First-principles data

the gas-phase silylation In(CH3)3 + SiH4 → In(SiH3)(CH3)2 + CH4 was studied in PW6B95-D3(BJ)//ωB97X-D3(BJ) (remark: not checked against measurements), where its 298 K reaction enthalpy equals -54.1 kJ mol⁻¹.
the gas-phase abstraction Cu(iPr-amd) + OH → Cu(CH3CH(CH2)NC(CH3)NCH(CH3)CH3) + H2O (iPr-amd: N,N'-diisopropylacetamidinate) was studied in r2SCAN-D4//ωB97X-D3(BJ) (remark: the same calculation in ωB97M-V missed its lab check on transition metals' reaction enthalpies), where its 298 K reaction enthalpy equals -134.7 kJ mol⁻¹.
the gas-phase reaction SeH(iBu) → SeH2 + Me2C=CH2 was studied in PBE0-D3(BJ) (remark: not checked against measurements), where its ΔH_298K for the reaction equals 76.3 kJ mol⁻¹ and its entropy change of the reaction at 298 K and 1 bar equals 147 J/(mol K).
the gas-phase reaction BiH2I → BiH + HI was studied in CCSD(T)//PBE0-D3(BJ) (remark: not checked against measurements; spin-orbit coupling is treated only roughly), where its ΔH_298K for the reaction equals 101.2 kJ mol⁻¹.
gas-phase silyl group transfer between MoO2I2 and SiH4 producing MoO2(SiH3)I and HI was studied in ωB97M-V//ωB97X-D3(BJ) (remark: not checked against measurements; a species has a lower, rearranged form), where its 298 K reaction enthalpy equals 107.3 kJ mol⁻¹, its ΔG of reaction at 100 °C and 1 bar equals 99.6 kJ mol⁻¹, its ΔG of reaction at 200 °C and 1 bar equals 97.4 kJ mol⁻¹, its ΔG of reaction at 300 °C and 1 bar equals 95.0 kJ mol⁻¹ and its ΔG of reaction at 400 °C and 1 bar equals 92.6 kJ mol⁻¹.
Within rev-vdW-DF2//PBE0-D3(BJ), the gas-phase reaction Al(N(CH3)2)2I → AlH(N(CH3)2)I + CH3NCH2 (remark: not checked against measurements) is found to have a ΔH_298K of reaction of 152.6 kJ mol⁻¹.
Within RPBE//PBE0-D3(BJ), the gas-phase reaction WOBr → WO + Br (remark: not checked against measurements; spin-orbit coupling is treated only roughly; a ground state's spin is unsure) is found to have a ΔH_298K of reaction of 367.0 kJ mol⁻¹.
the gas-phase reaction Ir(EtCp)(cod) + HF → IrF(cod) + EtCpH (cod: 1,5-cyclooctadiene) was studied in CCSD(T)//PBE0-D3(BJ) (remark: not checked against measurements), where its ΔH_298K for the reaction equals 196.8 kJ mol⁻¹.
Within RPBE//PBE0-D3(BJ), the gas-phase reaction CuF → Cu + F is found to have a ΔH_298K of reaction of 400.8 kJ mol⁻¹.
Within CCSD(T)//PBE0-D3(BJ), the gas-phase reaction Nb(OEt)5 + SiH4 → NbH(OEt)4 + SiH3(OEt) (remark: not checked against measurements) is found to have a ΔH_298K for the reaction of 40.7 kJ mol⁻¹.
the gas-phase reaction GaBr3 + H2S → GaBr2(SH) + HBr was studied in PBE0-D3(BJ) (remark: not checked against measurements), where its ΔH_298K for the reaction equals 26.9 kJ mol⁻¹ and its entropy change of the reaction at 298 K and 1 bar equals 7 J/(mol K).
the gas-phase reaction CH3N(CH3)CH2CHNCH3 → CH3NCHCH2 + N(CH3)2 was studied in ωB97M-V//PBE0-D3(BJ) (remark: not checked against measurements), where its ΔH_298K of reaction equals 278.5 kJ mol⁻¹.